Experiment gives Fe0.5Ni0.5 (alloy, Fm-3m) an ordered moment of 2.6 μB (for Fe, neutron diffraction and magnetometry).
Task: estimate the r2SCAN meta-GGA result for FeNi (#194).
Answer: density of states within about 0.4 eV of the Fermi level 0.915 states/eV per atom, spin polarisation near the Fermi level -67.44 % and largest spin moment on one atom 2.877 μB

Task: estimate the r²SCAN+SOC result for Pb substituting for Al (next to 5 Al, 4 Co and 1 Sc) in ScCo4Al8 (Immm) (1 in 16).
Answer: density of states within about 0.4 eV of the Fermi level 0.642 states/eV per atom

Q: What does rev-vdW-DF2 give for a (11-20)-oriented film of Ga2Au2ScY (about 9 Å thick, with Hg for the outermost Au)?
A: The density of states within about 0.2 eV of the Fermi level is 0.741 states/eV per atom.

Q: What does r²SCAN+rVV10 give for neutral palladium on the iron site (Pd_Fe) (next to 10 Ni and 2 Pt) in Ni7PdPtFe3 (#25) (48-atom cell)?
A: The density of states within about 0.4 eV of the Fermi level is 0.635 states/eV per atom, the spin polarisation near the Fermi level is -56.20 %, the net spin moment of the cell is 59.27 μB and the largest spin moment on one atom is 3.345 μB.

Task: estimate the OFR2 result for a neutral vacancy on the tin sublattice (V_Sn) in MoSnSe4 (#8) (36-atom cell).
Answer: density of states within about 0.4 eV of the Fermi level 0.507 states/eV per atom

Q: What does r²SCAN+rVV10 give for Zr substituting for Hf in Hf2TiNi (P4/mmm) (1 in 16) (remark: doubtful: the cell isn't fully relaxed)?
A: The substitution energy is -0.4 eV.

Task: estimate the r2SCAN meta-GGA result for a tellurium-on-boron substitution (Te_B) in zinc-blende boron phosphide (#216) (1 in 27) (remark: doubtful: the moment doesn't fit the electron count, so bands are partly filled on this k-mesh).
Answer: net spin moment of the cell 0.776 μB and largest spin moment on one atom 0.067 μB

Task: estimate the mBEEF result for a (0001)-oriented surface of Ru3V (#194) (6.3 Å film) (remark: doubtful: it includes the strain energy of another functional's geometry).
Answer: surface energy 2.4 J/m²

Q: What does r²SCAN+SOC give for a neutral N vacancy (next to 2 Hf and 4 Zr) in Hf2Zr2N3 (P-1) (28-atom cell, from the pure elements) (remark: doubtful: it includes the strain energy of another functional's geometry)?
A: The formation energy is 3.8 eV.

Task: estimate the DFT (PBEsol) result for a (010)-oriented surface of TiMn2S4 (#12) (8.2 Å film).
Answer: density of states within about 0.2 eV of the Fermi level 0.603 states/eV per atom, spin polarisation near the Fermi level -2.04 % and largest spin moment on one atom 3.126 μB

As measured, HgTe (F-43m) has a hole mass of 0.5 m_e (density-of-states).
Task: estimate the DFT (PBEsol) result for mercuric telluride (#5).
Answer: hole mass (harmonic mean over directions) 0.612 m_e

Task: estimate the r2SCAN meta-GGA result for a free-standing 2D crystal of AlInTe3 (#160) (2 layers) (remark: doubtful).
Answer: work function 5.4 eV

Q: What does r²SCAN+SOC give for an indium-on-mercury substitution (In_Hg) (site 1 of 3) in Hg5Cd2Te7 (#119) (1 in 10) (remark: doubtful: it includes the strain energy of another functional's geometry)?
A: The substitution energy is 0.1 eV.

Task: estimate the vdW-DF-cx result for a neutral Th vacancy in ThOs2 (Fd-3m) (24-atom cell).
Answer: density of states within about 0.4 eV of the Fermi level 1.043 states/eV per atom

Task: estimate the r²SCAN+rVV10 result for YLaO2Te (#107).
Answer: formation energy -3.3 eV per atom

Q: What does WC give for Ru3Cr (#194)?
A: The density of states within about 0.2 eV of the Fermi level is 1.044 states/eV per atom.

Task: estimate the HSE06 hybrid DFT result for a selenium-on-oxygen substitution (Se_O) (site 6 of 8) in GaV3O8 (#1) (1 in 24) (remark: doubtful: the cells may differ in a second way, such as a distortion that only some of them made, so their differences needn't come from the stated change).
Answer: calculated widest gap near the Fermi level 1.435 eV, calculated gap between filled and empty levels 1.435 eV and largest spin moment on one atom 0.998 μB

Task: estimate the r²SCAN+D3(BJ) result for thallium oxychloride (#59).
Answer: volume 21 Å³ per atom

Q: What does GAM give for Ni16RhIrTa4 (#2) (remark: doubtful: it includes the strain energy of another functional's geometry)?
A: The energy of mixing from Ta2RhNi8 and Ta2IrNi8 in the C2/m structure is -0.204 meV/atom.

Q: What does HISS give for Ti2Zr3Hf3N8 (#8)?
A: The density of states within about 0.4 eV of the Fermi level is 0.289 states/eV per atom.

Q: What does DFT (PBEsol) give for a neutral vacancy on the magnesium sublattice (V_Mg) in Rh4LaMg (#216) (24-atom cell)?
A: The density of states within about 0.4 eV of the Fermi level is 0.990 states/eV per atom.

Q: What does mBEEF give for Cu5Ag4 (#156)?
A: The density of states within about 0.4 eV of the Fermi level is 0.277 states/eV per atom.

Task: estimate the PET-OMat-S (machine-learned potential) result for Na2PtTe2 (Cmc21) (remark: without LO-TO splitting).
Answer: highest zone-center phonon frequency 178 cm⁻¹

Task: estimate the HSE06 hybrid DFT result for a neutral As-on-Ga antisite (site 2 of 3) in Ga3Al5As8 (Pm) (64-atom cell, from the pure elements) (remark: doubtful: it includes the strain energy of another functional's geometry).
Answer: formation energy 2.5 eV

Q: What does rVV10 give for a free-standing 2D crystal of Sn7CdO8 (#25) (1 layer) (remark: doubtful)?
A: The ionization potential is 5.3 eV.

Experiment gives undoped ZnSnSb2 (chalcopyrite, I-42d) a band gap of 0.4 eV (298 K).
Task: estimate the HSE06 hybrid DFT result for a carbon-on-antimony substitution (C_Sb) in chalcopyrite zinc tin antimonide (1 in 16).
Answer: calculated widest gap near the Fermi level 0.298 eV and calculated gap between filled and empty levels 0.000 eV

Task: estimate the HSE06 hybrid DFT result for the (110) surface of Hf5Pd3 (P4/mmm) (4.6 Å film).
Answer: density of states within about 0.2 eV of the Fermi level 0.701 states/eV per atom

Q: What does HSE06 hybrid DFT give for a (110)-oriented surface of yttrium hexaboride (#221) (8.6 Å film)?
A: The calculated band gap is 0.0 eV.

Q: What does r2SCAN meta-GGA give for a (10-10)-oriented surface of Zr6SiSb2 (#189) (13.0 Å film)?
A: The mean distance to the nearest neighbour is 2.814 Å, the distance between the film's outermost nuclei is 11.16 Å and the shortest distance between two atoms is 2.679 Å.

Task: estimate the HSE06 hybrid DFT result for a (110)-oriented surface of ZnW2Ti3 (#123) (9.0 Å film).
Answer: density of states within about 0.2 eV of the Fermi level 0.864 states/eV per atom

Q: What does r²SCAN+SOC give for a boron-on-carbon substitution (B_C) in Hf3CP (#63) (1 in 6)?
A: The density of states within about 0.4 eV of the Fermi level is 0.374 states/eV per atom.

Q: What does r²SCAN+rVV10 give for a neutral O vacancy (site 6 of 8) in Mg2CdZnO4 (Pm) (64-atom cell, from the pure elements)?
A: The formation energy is 4.8 eV.